DFT results

Crystal, System, Functional, Remark, E_TS relative to the gas-phase reactant [eV]
the reaction H2O* → OH* + H* on Rh(211) precovered with 1.7 acac per nm², "1.78 nm² cell, acac: acetylacetonate", RPBE//rev-vdW-DF2, any barrier to entering the layer is left out, 0.68
the reaction SiH(CH3)3* → Si(CH3)3* + H* on Ru(0001) precovered with 5.9 Cl per nm², 1.02 nm² cell, optB88-vdW//rev-vdW-DF2, the same calculation in rev-vdW-DF2 missed its lab check on clean surfaces' barriers; any barrier to entering the layer is left out, -0.52
reaction Mo(PhMe)2* → Mo(PhMe)* + PhMe* on Mo(110) precovered with 1.1 PhMe per nm², slab area 1.75 × 10⁻¹⁴ cm² per cell, optB88-vdW//rev-vdW-DF2, "the same calculation in rev-vdW-DF2 missed its lab check on clean surfaces' barriers; the barrier may be far too high, as the path may not begin at the reactant's lowest pose; the path may rise further; any barrier to entering the layer is left out; only an estimate, as no saddle converged", -0.61
HCHO* dissociation into CH₂* + O* on the Ir(111) surface at an acac coverage of 3.1 nm⁻², "1.61 nm² cell, acac: acetylacetonate", rev-vdW-DF2, "this method missed its lab check on clean surfaces' barriers; the layer has a lower arrangement that the search missed; the barrier may be too high, as the path starts above the reactants' lowest state; the search may have missed a lower arrangement of the layer", 0.66
"decomposition of AlI* to Al* and I* on the (110) surface of RhAl, Al/Rh-terminated and precovered with 8.9 O per nm²", slab area 1.01 × 10⁻¹⁴ cm² per cell, rev-vdW-DF2, this method missed its lab check on clean surfaces' barriers; the surface itself rearranges; may include a further rebuilding of the surface; any barrier to entering the layer is left out, -3.26
reaction Si2Cl6* → SiCl2SiCl3* + Cl* on Si-terminated tetragonal MoSi2(112) precovered with 3.0 (Cp) per nm², slab area 1.65 × 10⁻¹⁴ cm² per cell, RPBE//rev-vdW-DF2, "the layer rearranges into a higher form than its reference, and a lower one may exist; the search may have missed a lower arrangement of the layer", 2.01
surface reaction SiHCl₃* → SiCl₃* + H* on silicon-terminated NbSi₂(101̄2) precovered with 3.9 CH₃O/nm², slab area 1.53 × 10⁻¹⁴ cm² per cell, r²SCAN+rVV10//rev-vdW-DF2, the same calculation in rev-vdW-DF2 missed its lab check on clean surfaces' barriers; the saddle is mainly another motion than the bond's breaking, -0.23